According to rev-vdW-DF2, the band of the O-H stretch of hydrogen-bonded OH bonded to Si (the higher in wavenumber of 2 such; one mode per cell) at the reacting site after the step O-H* + Hf(MeCp)2Me(OMe) → O-Hf(MeCp)2(OMe)* + CH4 on α-cristobalite SiO2(101) with 4.9 single silanols per nm² (1.6 nm² cell) (remark: the product may have lower forms) has an average length of the stretching bonds of 0.987 Å.

According to GGA-PBEsol, the band of the Si-H stretch of SiH bonded to three Si (one mode per cell) at the reacting site after the step PH3(g) → PH2* + H* (at two neighbouring top atoms (bare Si and bare Si)) on Si(111) surface with all other sites capped by H (lateral cell size 1.2 nm²) (remark: the product may have lower forms) has an average length of the stretching bonds of 1.508 Å.